formula, space group, system, theory, result
Ga2B2P3Sb, "R3m, No. 160", -, hybrid DFT (HSE06), formation enthalpy -0.2 eV atom⁻¹
SrPd2Sb, "R-3m, No. 166", -, DFT (r2SCAN), bulk resistivity at room temperature 23 uOhm cm
YHBrI, "P6_3mc, No. 186", under 2 GPa, r2SCAN+D3(BJ), lowest zone-center optical phonon frequency (negative if imaginary) 25.07 cm^-1
Ba2CdSe2F2, "P-4m2, No. 115", -, mTASK, hole effective mass (harmonic mean over directions) 1.101 mₑ